Simulation summary

compound	symmetry	case	functional	remark	result
Ti$_2$NiAl$_3$	-	(10$\bar{1}$0)-cut slab, ~9 Å thick, indexed on the ordered crystal's axes, outermost Al replaced by Pt	DFT-r2SCAN	-	density of states within about 0.2 eV of the Fermi level 0.571 states/eV per atom; spin polarisation near the Fermi level -7.80 %; largest spin moment on one atom 0.981 μB
HfGeTe	-	(100)-cut slab, around 10 angstroms thick, outermost germanium swapped out for silicon	vdW-DF3-opt2	-	density of states within about 0.2 eV of the Fermi level 0.349 states/eV per atom
V5CoPt4	P4/mmm	(110) surface, 7.5 Å film	DFT-HSE06	-	density of states within about 0.2 eV of the Fermi level 0.742 states/eV per atom
Y3Ge2	P4/mbm	-	DFT-HSE06	-	density of states within about 0.2 eV of the Fermi level 0.680 states/eV per atom
(101) MnCo$_5$ surface	P4/mmm	film thickness 7.1 Å	DFT-HSE06	-	density of states within about 0.2 eV of the Fermi level 0.227 states/eV per atom; spin polarisation near the Fermi level 0.27 %; largest spin moment on one atom 3.874 μB
(010) La$_2$AlSi surface	Amm2	film thickness 4.5 Å	r²SCAN+SOC	doubtful	density of states within about 0.2 eV of the Fermi level 1.118 states/eV per atom
TiF	R$\bar{3}$m	-	rVV10	-	density of states within about 0.2 eV of the Fermi level 0.367 states/eV per atom; mean Fermi velocity 1.483 10⁵ m/s
CaRhSi	P4/nmm	(100) surface, 14.3 Å film	DFT-HSE06	-	density of states within about 0.2 eV of the Fermi level 0.398 states/eV per atom
(001) rocksalt CrN surface	Fm$\bar{3}$m	film thickness 6.1 Å	DFT-PBEsol	not the ground state	density of states within about 0.2 eV of the Fermi level 0.768 states/eV per atom; spin polarisation near the Fermi level 39.75 %; largest spin moment on one atom 1.964 μB; magnetocrystalline anisotropy (positive for an easy axis) 0.012 meV/atom; magnetocrystalline anisotropy per area of the film (positive for an easy axis) 0.139 mJ/m²; orbital moment of the most magnetic element -0.028 μB
(010) Zr$_2$CrN$_3$ surface	Immm	film thickness 4.5 Å	DFT-HSE06	-	density of states within about 0.2 eV of the Fermi level 0.190 states/eV per atom; spin polarisation near the Fermi level -31.83 %; largest spin moment on one atom 2.996 μB
Fe$_4$CoGa	P4/mmm	-	DFT-HSE06	-	density of states within about 0.2 eV of the Fermi level 0.360 states/eV per atom; spin polarisation near the Fermi level -39.21 %; largest spin moment on one atom 3.145 μB
InSn5	Cmmm	-	BEEF-vdW	doubtful	density of states within about 0.2 eV of the Fermi level 0.534 states/eV per atom